Ta3Te(0 0 1) surface (space group P4/nmm, no. 129) | r2SCAN | surface energy per unit area 0.10 J/m²
AuCrS2(10-10) surface (space group P63/mmc, no. 194) | r2SCAN | surface energy per unit area 0.61 J/m²
BMn3Rh3Si2(11-21) surface (space group P-62m, no. 189) | r2SCAN | surface energy per unit area 1.82 J/m²
Mn4PdPt3(1 1 0) surface (space group I4/mmm, no. 139) | r2SCAN+rVV10 | surface energy per unit area 2.33 J/m²
Al9Fe6Ge(0 0 1) surface (space group P4mm, no. 99) | r2SCAN | surface energy per unit area 1.31 J/m²
PV2(1 1 2) surface (space group Pnma, no. 62) | r2SCAN | surface energy per unit area 1.99 J/m²
Re3B (space group R-3c), (0001) surface | r2SCAN | surface energy per unit area 2.85 J/m²
Zn2AuInO4 (space group P63/mmc), (11-20) surface | r2SCAN | surface energy per unit area 1.10 J/m²
N4Ta2Zr3(10-10) surface (space group P63/mmc, no. 194) | PBEsol | surface energy per unit area 2.60 J/m²
F2HgO2Te(1 1 0) surface (space group Cmcm, no. 63) | r2SCAN | surface energy per unit area 0.26 J/m²
HfS3Sr2(10-12) surface (space group P63/mmc, no. 194) | r2SCAN+rVV10 | surface energy per unit area 0.87 J/m²
FeGa3Sc(1 1 1) surface (space group Pm-3m, no. 221) | r2SCAN | surface energy per unit area 1.48 J/m²
Bi2Mg10Te7(3 1 0) surface (space group C2, no. 5) | r2SCAN+rVV10 | surface energy per unit area 0.52 J/m²
Cs2K6P3Rb(0001) surface (space group P-3m1, no. 164) | r2SCAN | surface energy per unit area 0.19 J/m²
FeNaO2(11-20) surface (space group R3, no. 146) | r2SCAN | surface energy per unit area 0.88 J/m²
GeAt2 (space group P-3m1), (01-12) surface | r2SCAN+rVV10 | surface energy per unit area 0.22 J/m²
CdCs2I6Sr(0 0 1) surface (space group P21/c, no. 14) | r2SCAN+rVV10 | surface energy per unit area 0.23 J/m²
Nb3Ni2Si3(0 1 0) surface (space group Cmcm, no. 63), no spin | r2SCAN | surface energy per unit area 2.55 J/m²
bcc Fe(3 1 0) surface | r2SCAN | surface energy per unit area 2.48 J/m²; vs measured: Fe (Im-3m): mean surface energy 2.1 J/m² (generally measured just below the melting point)
AgCdITe(10-13) surface (space group P3m1, no. 156) | r2SCAN+rVV10 | surface energy per unit area 0.33 J/m²
CaS4Y2(1 0 0) surface (space group I-4m2, no. 119) | r2SCAN+rVV10 | surface energy per unit area 0.58 J/m²
FeLaO3 perovskite(1 1 2) surface (space group Pnma, no. 62) | r2SCAN (remark: perhaps lowered by a distortion) | surface energy per unit area 1.09 J/m²
Cs4S4V(2 1 0) surface (space group P42/nmc, no. 137) | r2SCAN+rVV10 | surface energy per unit area 0.25 J/m²
AuCa4LiSi2(4 1 1) surface (space group I4/mcm, no. 140) | r2SCAN | surface energy per unit area 0.70 J/m²